First-principles data

When the (10-11) surface of AlCu (R-3m) (4.8 Å film) is calculated with EAM (force field), the surface energy per unit area is 1.28 J/m2.
When the (11-20) surface of MgCu3 (R-3m) (5.4 Å film) is calculated with revPBE (remark: doubtful: it includes the strain energy of another functional's geometry), the surface energy per unit area is 1.12 J/m2.
We ran RPBE on a (1 0 0) slab of VIrO4 (vanadium iridium oxide) (No. 65) (12.6 Å film) (remark: doubtful: it includes the strain energy of another functional's geometry) and found that its surface energy per unit area is 0.73 J/m2.
We ran r2SCAN+rVV10 on a (1 0 0) slab of CoNiSi4 (cobalt nickel silicide) (No. 12) (12.3 Å film) (remark: doubtful: it includes the strain energy of another functional's geometry) and found that its surface energy per unit area is 1.75 J/m2.